Sr+W co-substituted Hf0.5Zr0.5O2 with the tetragonal P42/nmc structure (cation-site fractions: 3.12% Sr, 3.12% W), fully relaxed Hf15Zr15SrWO64 supercell, one special quasi-random structure by r2SCAN+rVV10 → mean Bader net atomic charge on strontium 1.59 e, mean Bader net atomic charge on hafnium 2.74 e, mean Bader net atomic charge on zirconium 2.70 e, mean Bader net atomic charge on tungsten 3.08 e, mean Bader net atomic charge on oxygen -1.35 e